[B3LYP-D4/C-PCM] first intermediate in the aqueous cleavage of the Sc-O bond of ScF2(H2O)-OSc(OH)2(H2O) (a cluster model of Sc2O3) by F⁻, 3 further explicit waters, etchant at 1 mol/L, a path on which the metal first binds the new group; at this point: with the bond whole and a new group other than water on the metal: scandium–oxygen separation along the bond to the leaving group = 2.132 Å